Formula & Symmetry & Theory & Result \\
\hline
defect chalcopyrite ZnGa$_{2}$Te$_{4}$ & - & HSEsol & net magnetic moment μ 0.00 μ_B/atom \\
Zr2AlSi & Amm2 & r2SCAN meta-GGA & net magnetic moment μ 0.00 μ_B/atom \\
Sn1 Zr8 & #63 & r2SCAN meta-GGA & net magnetic moment μ 0.00 μ_B/atom \\
InSnBr3 & R3c & r2SCAN+rVV10 & bulk modulus B$_{0}$ 11 GPa \\